Computed values

We ran DFT (r2SCAN) on MnZn6Ga2 (space group #12) and found that its average atomic basin volume of manganese from Bader analysis is 13.1 Å3, its average atomic basin volume of zinc from Bader analysis is 14.3 Å3 and its average atomic basin volume of gallium from Bader analysis is 16.3 Å3.
When Cu12Ga3Al (space group #123) is calculated with DFT (r2SCAN), the average atomic basin volume of copper from Bader analysis is 12.4 Å3, the average atomic basin volume of gallium from Bader analysis is 12.8 Å3 and the average atomic basin volume of aluminum from Bader analysis is 7.2 Å3.
When Ni12CuSb3 (space group #123) is calculated with DFT (r2SCAN), the average atomic basin volume of nickel from Bader analysis is 11.2 Å3, the average atomic basin volume of copper from Bader analysis is 10.7 Å3 and the average atomic basin volume of antimony from Bader analysis is 16.1 Å3.
We ran DFT (r2SCAN) on Ti6FeCo (space group #139) and found that its average atomic basin volume of titanium from Bader analysis is 14.2 Å3, its average atomic basin volume of iron from Bader analysis is 18.2 Å3 and its average atomic basin volume of cobalt from Bader analysis is 18.1 Å3.
When La2Rh2Cd (space group #127) is calculated with DFT (r2SCAN), the average atomic basin volume of lanthanum from Bader analysis is 21.6 Å3, the average atomic basin volume of rhodium from Bader analysis is 24.1 Å3 and the average atomic basin volume of cadmium from Bader analysis is 25.3 Å3.
When Ca13Ir2 (space group #2) is calculated with DFT (r2SCAN), the average atomic basin volume of calcium from Bader analysis is 32.0 Å3 and the average atomic basin volume of iridium from Bader analysis is 73.7 Å3.
When ScMgCu4Zn2 (space group #123) is calculated with DFT (r2SCAN), the average atomic basin volume of scandium from Bader analysis is 10.3 Å3, the average atomic basin volume of magnesium from Bader analysis is 5.4 Å3, the average atomic basin volume of copper from Bader analysis is 16.6 Å3 and the average atomic basin volume of zinc from Bader analysis is 15.0 Å3.
When Co2RuGa3 (space group #123) is calculated with DFT (r2SCAN), the average atomic basin volume of cobalt from Bader analysis is 12.2 Å3, the average atomic basin volume of ruthenium from Bader analysis is 15.8 Å3 and the average atomic basin volume of gallium from Bader analysis is 11.3 Å3.